Simulation summary

- ThNbN3 (#62): HSE06 calculated Eg 1.2 eV
- Hf5TaC4 (C2/m): r²SCAN calculated Eg 0.0 eV
- IrPSe (P213): r²SCAN+rVV10 calculated Eg 1.7 eV
- NiHf31O64 (#8): HSE06 calculated Eg 2.6 eV
- YRh3Be (#221): r²SCAN calculated Eg 0.0 eV
- Ba7I2F12 (#139): DD-r²SCANH with spin-orbit coupling calculated Eg 6.5 eV
- BTe (#12): HSE06+D3 calculated Eg 1.8 eV
- MgIn2(P2S6)2 (P2): HSE06 calculated Eg 2.8 eV
- SrCaU2O8 (#166): HSE06 calculated Eg 3.7 eV
- Hf2B3Bi (#164): r²SCAN calculated Eg 0.0 eV
- Li2HfTe3 (#12): HSE06 calculated Eg 1.1 eV
- Al2Si2O7 (#2): HSE06 calculated Eg 7.7 eV
- PmAlO3 (#62): HSE06 (remark: 4f levels left out) calculated Eg 5.8 eV
- MgAlAsTe (Pna21): HSE06 calculated Eg 2.8 eV
- Mn5Ti(PO4)6 (#1): r²SCAN+U calculated Eg 0.7 eV
- BaCdThTe4 (Ama2): HSE06 calculated Eg 2.2 eV